## Sc3N2S (P-3m1)
r2SCAN+rVV10, with independent particles results
film extinction coefficient at 193 nm: 1.63
film RI at 193 nm: 2.33

## tetragonal Ba2YAgO4 (P4/mmm)
DFT-HSE06 results
computed band gap Eg: 3.17 eV